Simulation summary

formula, symmetry, case, theory, remark, result
RhAl, No. 221, "random distribution of Ti on the Al sublattice, 12% of Al sites, equivalent to 6.1 per 100 total lattice sites", PBEsol, -, "electronic density of states at the Fermi energy, N(EF) 0.39 states/(eV atom)"
NiSi, Pnma, "free-standing 1.11 nm thick (001) film, 16 atomic layers, both faces Si-terminated and cut 0.59 Å above the next Ni layer, with 5.9 O atoms/nm² adsorbed in an ordered layer on the top face", RPBE on rescaled r2SCAN geometries, -, density of states at the Fermi energy per conductor atom 0.362 states/(eV atom)
Ta2N, No. 164, "unsupported (10-10) film with a thickness of 0.71 nm, made, 8 atomic planes thick, tantalum outermost on each side, initially 0.89 Å from the tantalum plane beneath", PBEsol on rescaled r2SCAN geometries, functionals differ widely on its moments, "electronic density of states at the Fermi energy, N(EF) 0.786 states/(eV atom)"
CoSi2, Fm-3m, "randomly placed Rh atoms on Co sites, 12.1 per 100 lattice sites, or 36% of the Co sites", LDA on PBEsol geometries, -, "electronic density of states at the Fermi energy, N(EF) 0.32 states/(eV atom)"
AuAl2, No. 225, "unsupported (111) film with a thickness of 0.69 nm, made, 6 atomic layers thick, Al surface and Au subsurface layers on each side, 0.87 Å apart before relaxation", RPBE on rescaled r2SCAN geometries, -, "electronic density of states at the Fermi energy, N(EF) 0.633 states/(eV atom)"
HfN, Fm-3m, "free-standing 0.68 nm thick (100) film, 3 atomic layers", PBEsol on rescaled r2SCAN geometries, -, "electronic density of states at the Fermi energy, N(EF) 0.312 states/(eV atom)"
PtAl, No. 198, "unsupported (100) film with a thickness of 0.73 nm, made, thickness 6 atomic layers, each face terminated by Al and Pt and cut 0.92 Å above the subsurface Al/Pt layer, ordered Cl adatoms on the top face only, areal density 4.2 nm⁻²", r2SCAN, -, density of states at the Fermi energy per conductor atom 0.240 states/(eV atom)
Ta, Im-3m, "free-standing 1.54 nm diameter [110] nanowire, 48 atoms per repeat", r2SCAN, "magnetic here, unlike the bulk, perhaps spuriously; functionals differ widely on its moments", "electronic density of states at the Fermi energy, N(EF) 0.982 states/(eV atom)"
Mo, No. 229, "unsupported (110) film with a thickness of 4.91 nm, made, 22-layer slab", PBEsol on rescaled r2SCAN geometries, -, "electronic density of states at the Fermi energy, N(EF) 0.638 states/(eV atom)"
W, No. 229, "random distribution of Ga on the W sublattice, 12.0 defects per 100 lattice sites", r2SCAN on PBEsol geometries, -, "electronic density of states at the Fermi energy, N(EF) 0.42 states/(eV atom)"
Zr3Al, Pm-3m, "randomly placed Al atoms on Zr sites, 5.8 per 100 lattice sites, or 8% of the Zr sites", PBEsol, -, "electronic density of states at the Fermi energy, N(EF) 0.75 states/(eV atom)"
Ru2Si, No. 62, "unsupported (100) film with a thickness of 0.7 nm, made, 16 atomic layers thick, Ru surface and Si subsurface layers on each side, 0.18 Å apart before relaxation", PBEsol on rescaled r2SCAN geometries, functionals differ widely on its moments, "electronic density of states at the Fermi energy, N(EF) 1.01 states/(eV atom)"
CoSi, P213, "free-standing 1.1 nm thick (100) film, 20 atomic layers, both faces Co/Si-terminated and cut 0.87 Å above the next Co/Si layer, with 5.2 N atoms/nm² adsorbed in an ordered layer on the top face", r2SCAN, "magnetic here, unlike the bulk, perhaps spuriously; functionals differ widely on its moments; the adsorbed layer is unstable against desorbing as molecules", density of states at the Fermi energy per conductor atom 0.341 states/(eV atom)
Ru, No. 194, "random distribution of Pd on the Ru sublattice, 3.1 defects per 100 lattice sites", PBEsol, -, "electronic density of states at the Fermi energy, N(EF) 0.88 states/(eV atom)"
CuAl2, No. 140, "unsupported (101) film with a thickness of 0.75 nm, made, 12-atomic-layer slab, Al-terminated on both sides, unrelaxed spacing of 0.34 Å to the subsurface Cu layer, ordered O adlayer of 4.3 atoms/nm² on the top surface", RPBE on rescaled r2SCAN geometries, -, density of states at the Fermi energy per conductor atom 0.264 states/(eV atom)
Al, No. 225, "random distribution of Ar on the Al sublattice, 5.8 defects per 100 lattice sites", r2SCAN on PBEsol geometries, "the lattice partly rebuilt itself on relaxing; a cell changed shape, which a film might not allow", "electronic density of states at the Fermi energy, N(EF) 0.38 states/(eV atom)"